First-principles data

Formula	Space group	Method	Result
orthorhombic BaNiGa4	Pmma	r2SCAN	V_zz(Ba) -6.40 ×10²¹ V/m²; Ba quadrupolar asymmetry parameter η_Q 0.14; magnitude of C_Q(Ba) 36.5 MHz; highest Ba NQR frequency 18.3 MHz
CsK2Cu3As2	R-3m	r²SCAN+rVV10	V_zz(As) 1.07 ×10²¹ V/m²; As quadrupolar asymmetry parameter η_Q 0.00; magnitude of C_Q(As) 8.03 MHz; highest As NQR frequency 4.01 MHz
cubic Cu4ZnIn	F-43m	r2SCAN	V_zz(Cu) -7.17 ×10²¹ V/m²; Cu quadrupolar asymmetry parameter η_Q 0.00; magnitude of C_Q(Cu) 38.2 MHz; highest Cu NQR frequency 19.1 MHz; V_zz(Zn) 0.00 ×10²¹ V/m²; V_zz(In) 0.00 ×10²¹ V/m²
orthorhombic CaFeO3	Imma	r²SCAN+U	V_zz(Ca) -2.00 ×10²¹ V/m²; Ca quadrupolar asymmetry parameter η_Q 0.45; magnitude of C_Q(Ca) 1.97 MHz; highest Ca NQR frequency 0.413 MHz; V_zz(Fe) 0.31 ×10²¹ V/m²; Fe quadrupolar asymmetry parameter η_Q 0.60
monoclinic Li4AlRhO6	C2	r2SCAN	V_zz(Al) 0.12 ×10²¹ V/m²; Al quadrupolar asymmetry parameter η_Q 0.29; magnitude of C_Q(Al) 0.441 MHz; highest Al NQR frequency 0.130 MHz; V_zz(Rh) -9.08 ×10²¹ V/m²; Rh quadrupolar asymmetry parameter η_Q 0.17
orthorhombic Fr2HfS3	Cmcm	r²SCAN+rVV10	V_zz(Fr) -12.2 ×10²¹ V/m²; Fr quadrupolar asymmetry parameter η_Q 0.54; V_zz(Hf) 9.68 ×10²¹ V/m²; Hf quadrupolar asymmetry parameter η_Q 0.51; magnitude of C_Q(Hf) 789 MHz; highest Hf NQR frequency 164 MHz
monoclinic MgZr3P4	P2/c	r2SCAN	V_zz(Mg) -0.19 ×10²¹ V/m²; Mg quadrupolar asymmetry parameter η_Q 0.09; magnitude of C_Q(Mg) 0.933 MHz; highest Mg NQR frequency 0.279 MHz
AgCrSe2	P63/mmc	r2SCAN	V_zz(Se) 8.80 ×10²¹ V/m²; Se quadrupolar asymmetry parameter η_Q 0.00
Ca2ZnAsP	Cmc21	r2SCAN	V_zz(Zn) -3.52 ×10²¹ V/m²; Zn quadrupolar asymmetry parameter η_Q 0.72; magnitude of C_Q(Zn) 10.4 MHz; highest Zn NQR frequency 2.88 MHz; V_zz(As) -12.1 ×10²¹ V/m²; As quadrupolar asymmetry parameter η_Q 0.99
monoclinic YbYGe2O7	C2	r2SCAN	V_zz(Y) 10.2 ×10²¹ V/m²; Y quadrupolar asymmetry parameter η_Q 0.69; V_zz(Ge) 6.16 ×10²¹ V/m²; Ge quadrupolar asymmetry parameter η_Q 0.22; magnitude of C_Q(Ge) 29.2 MHz; highest Ge NQR frequency 4.84 MHz
triclinic Zn2Co3O8	P-1	r²SCAN+U	V_zz(Zn) 2.87 ×10²¹ V/m²; Zn quadrupolar asymmetry parameter η_Q 0.96; magnitude of C_Q(Zn) 8.46 MHz; highest Zn NQR frequency 2.25 MHz
RbKSnSe2S	P-1	r²SCAN+rVV10	V_zz(Rb) -3.02 ×10²¹ V/m²; Rb quadrupolar asymmetry parameter η_Q 0.90; magnitude of C_Q(Rb) 9.76 MHz; highest Rb NQR frequency 5.50 MHz; V_zz(K) 0.65 ×10²¹ V/m²; K quadrupolar asymmetry parameter η_Q 0.76
triclinic KFeRhSe3	P-1	r2SCAN	V_zz(K) -1.35 ×10²¹ V/m²; K quadrupolar asymmetry parameter η_Q 0.56; magnitude of C_Q(K) 1.97 MHz; highest K NQR frequency 1.03 MHz; V_zz(Fe) -6.96 ×10²¹ V/m²; Fe quadrupolar asymmetry parameter η_Q 0.24
monoclinic MnS2	P21/c	r2SCAN	V_zz(Mn) -5.35 ×10²¹ V/m²; Mn quadrupolar asymmetry parameter η_Q 0.46; magnitude of C_Q(Mn) 42.7 MHz; highest Mn NQR frequency 12.3 MHz
hexagonal HfCuGa	P63/mmc	r2SCAN	V_zz(Hf) -25.0 ×10²¹ V/m²; Hf quadrupolar asymmetry parameter η_Q 0.00; magnitude of C_Q(Hf) 2036 MHz; highest Hf NQR frequency 436 MHz; V_zz(Cu) 2.26 ×10²¹ V/m²; Cu quadrupolar asymmetry parameter η_Q 0.00
RbCd(SCN)3	P21/c	r2SCAN	V_zz(Rb) -2.00 ×10²¹ V/m²; Rb quadrupolar asymmetry parameter η_Q 0.72; magnitude of C_Q(Rb) 6.44 MHz; highest Rb NQR frequency 3.49 MHz